Compound; Symmetry; System; measured; Functional; Result
Cd2SeTe; P-4m2; -; -; PBEsol on HSE06 bands + spin-orbit coupling; "electron mobility at 300 K (mean over directions) 964.6 cm²/(V s); electron mobility at 300 K (in the basal plane) 954.5 cm²/(V s); electron mobility at 300 K (along c) 984.8 cm²/(V s); electron mobility at 300 K (along the stress) 984.8 cm²/(V s); electron mobility at 300 K (across the stress, on average) 954.5 cm²/(V s); hole mobility at 300 K (mean over directions) 80.81 cm²/(V s)"
Ga3AlN4; P3m1; +2.4% biaxial strain in the (0001) plane; Al0.25Ga0.75N (alloy, amorphous): electron mobility = 63.1 cm²/(V s) (film, 4.6e+10 carriers per cm³, Hall mobility, undoped, pulsed laser deposited); PBEsol on HSE06 bands + spin-orbit coupling; "electron mobility at 300 K (mean over directions) 1299 cm²/(V s); electron mobility at 300 K (in the strained plane, on average) 1430 cm²/(V s); electron mobility at 300 K (normal to the strained plane) 1039 cm²/(V s); hole mobility at 300 K (mean over directions) 100.7 cm²/(V s); hole mobility at 300 K (in the strained plane, on average) 51.43 cm²/(V s); hole mobility at 300 K (normal to the strained plane) 199.3 cm²/(V s)"
BeZn3S4; R3m; -; -; PBEsol on HSE06 bands + spin-orbit coupling; "electron mobility at 300 K (mean over directions) 410.1 cm²/(V s); electron mobility at 300 K (in the basal plane) 403.6 cm²/(V s); electron mobility at 300 K (along c) 423.1 cm²/(V s); hole mobility at 300 K (mean over directions) 47.55 cm²/(V s); hole mobility at 300 K (in the basal plane) 61.27 cm²/(V s); hole mobility at 300 K (along c) 20.12 cm²/(V s)"
AlBP2; P-4m2; -0.5% uniaxial strain parallel to [110]; -; PBEsol on HSE06 bands + spin-orbit coupling; "electron mobility at 300 K (mean over directions) 376.8 cm²/(V s); electron mobility at 300 K (along the stress) 263.9 cm²/(V s); electron mobility at 300 K (across the stress, on average) 433.3 cm²/(V s); hole mobility at 300 K (mean over directions) 502.5 cm²/(V s); hole mobility at 300 K (along the stress) 500.4 cm²/(V s)"